NiAs-type chromium(II) selenide (P6_3/mmc) by r²SCAN => plasma frequency ωp 2.74 eV, RMS Fermi velocity 4.16 ×10⁵ m/s, product of resistivity and mean free path 30.6 ×10⁻¹⁶ Ω m², plasma frequency along the direction where it is lowest 2.19 eV, maximum plasma frequency 3.58 eV, figure of merit ρλ along the optimal transport axis 18.5 ×10⁻¹⁶ Ω m²